DFT results

SSeW (P3m1), P3m1 configuration, 33% heteroatomic pairs | r2SCAN+rVV10 (remark: doubtful: it includes the strain energy of another functional's geometry) | total energy with respect to the P3m1 configuration with 13% unlike-atom pairs: -0.169 meV/atom